Computed values

Crystal, System, Theory, Remark, Ligand-uptake reaction energy [eV]
"amorphous-phase Al2O3, θ(F) = 7.2 nm⁻²", "reaction Al(NMe2)* + F* + HNMe2(g) → Al(NMe2)2* + HF(g) at a top Al atom (originally bonded to 2 O and 2 F), 1.11 nm² supercell", ωB97M-V//r2SCAN+rVV10, "not checked against measurements; a state may be metastable; one patch of a glass that a learned potential made; the surface is metastable, as it has a lower form", 1.20
"HfO2(-111) (monoclinic, fluorinated surface, 18.3 F/nm²)", "reaction Hf* + F* + SiH4(g) → HfH* + SiH3F(g) at a top Hf atom (originally bonded to already come out onto the surface, 6.3 Å from its site, and has 6 F), rebuilt surface structure, A_cell = 1.31 nm²", HSE06-D3(BJ)//r2SCAN+rVV10, "not checked against measurements; the surface has many rebuilt forms, and lower ones may exist; the surface is metastable, as it has a lower form", 1.09
α-AlF3(11-20), "reaction Al* + F* + Al(CH3)3(g) → Al(CH3)* + AlF(CH3)2(g) at a top Al atom (originally bonded to 5 F), 1.39 nm² cell", ωB97M-V//r2SCAN+rVV10, not checked against measurements, -0.34